Simulation summary

the gas-phase dissociative electron attachment e⁻ + GaH3(OH2) → GaH3⁻ + H2O
functional: CCSD(T)//ωB97X-D3(BJ)
remark: not checked against measurements
thermochemical onset at 0 K: 0.16 eV

aminated monoclinic HfO<sub>2</sub> (001), bearing 3.8 bridging NH<sub>2</sub> per nm² and 3.8 bridging OH per nm², etch step *Hf + *OH + HCl(g) → *Hf-Cl + H2O(g) (HCl turning OH into H2O), 1.06 nm² cell
functional: HSE06-D3(BJ)//r2SCAN+rVV10
remark: not checked against measurements; the surface is metastable, as it has a lower form
adsorption energy E<sub>ads</sub> prior to reaction, with negative values for exothermic adsorption: -0.32 eV
overall reaction energy at the most favorable site found, separated reactants to separated products: 0.53 eV

CH2CC adsorbed on Ru(0001)
functional: rev-vdW-DF2
smallest bond length between C of the adsorbate and Ru of the surface: 2.00 Å
d<sub>max</sub>(C-C) within the adsorbate: 1.42 Å
d<sub>max</sub>(C-H) within the adsorbate: 1.10 Å

gaseous TaF2(NH2), name: amidodifluorotantalum
functional: r2SCAN-D4//ωB97X-D3(BJ)
remark: not checked against measurements
vertical ionisation energy (VIE): 6.97 eV
adiabatic ionization energy: 6.88 eV
adiabatic electron affinity EA_ad: 0.61 eV
VDE (anion): 0.70 eV

the reaction AlH(N(CH3)3)* → Al(N(CH3)3)* + H* on W(110)
functional: harmonic transition-state theory on RPBE//rev-vdW-DF2
200 °C forward rate constant, log10(k/s⁻¹): 12.4
300 °C forward rate constant, log10(k/s⁻¹): 12.6
400 °C forward rate constant, log10(k/s⁻¹): 12.7
log10(k<sub>rev</sub>/s⁻¹) at 300 °C, per site at unit coverages: 10.7

amorphous indium gallium zinc oxide with an atomic ratio of In:Ga:Zn = 3:1:2, Zn atom (bonded to 4 O; 3.89 Å from the defect) at an O vacancy holding one H (charge +1; as H on metal; the missing O was bonded to 1 In, 1 Ga and 2 Zn; nearest metals Ga at 1.7 Å, In at 2.2 Å, Zn at 2.9 Å, Zn at 3.0 Å and Zn at 3.0 Å)
functional: HSE06 on r2SCAN geometries
remark: such values missed their lab check; a learned potential made the glass; includes a lasting rearrangement of the glass
C_Q(⁶⁷Zn): 13.8 MHz

Ir in Fm-3m, cubic, in shear on (001) along [110], other stresses relaxed
functional: DFT (r2SCAN)
true shear stress at a shear strain of 1.4%: 3.88 GPa
true shear stress at a shear strain of 3.5%: 9.57 GPa
true shear stress at a shear strain of 7%: 18.3 GPa

reaction Ti(SH)<sub>4</sub>(g) → Ti(SH)<sub>3</sub>(g) + SH(g)
functional: B2GP-PLYP-D3(BJ)//ωB97X-D3(BJ)
remark: not checked against measurements
bond dissociation energy at 0 K: 3.36 eV

SiO<sub>2</sub> on (110)-oriented Si<sub>0.75</sub>Ge<sub>0.25</sub> strained to match the silicon lattice, Si atom (bonded to 2 Si at 2.33 to 2.34 Å and 1 Ge at 2.35 Å; 0.0 Å from the defect's centre; 0.6 Å into the Si0.75Ge0.25 from the interface) at a Si dangling bond (backed by two Si and one Ge) (charge -1; 0.6 Å into the Si0.75Ge0.25 from the interface) in a stack
functional: HSE06 ΔSCF
remark: atoms' shifts narrowly missed their lab check; one small model of the interface; the frozen core made Si's shifts 12% too large in test molecules
XPS binding-energy shift of Si 2p from the same atom's defect-free value: -1.54 eV

amorphous Ta2O5 with 4.7 OH per nm², adsorbed product of the step O-H* + AlMe3 → O-AlMe2* + CH4, coverage 0.79 per nm²
functional: r2SCAN on r2SCAN+rVV10 geometries
remark: one small patch, and a learned potential made the glass; the surface is metastable, as it has a lower form; the product may have lower forms
vacuum level with the adsorbate relative to that of the adsorbate-free surface: 0.61 eV

formation of NH<sub>2</sub>* and adsorbed atomic carbon from CNH<sub>2</sub>* on Ru/Si-terminated RuSi(110) (structure type CsCl)
functional: harmonic transition-state theory on RPBE//rev-vdW-DF2
remark: the surface itself rearranges; a lower minimum than the products' lies just after the saddle
log10(k<sub>rev</sub>/s⁻¹) at 300 °C, per site at unit coverages: 6.5

zincblende SiGe in F-43m, cubic, P<sub>Ge</sub> center, an ordered alloy, charge +1
functional: DFT (r2SCAN)
remark: such values missed their lab check; one k-point can split like atoms by about 0.3 eV
average change in germanium 2p binding energy from its perfect-crystal value for 11 atoms 3.9 Å from the defect center (initial-state approximation): 0.32 eV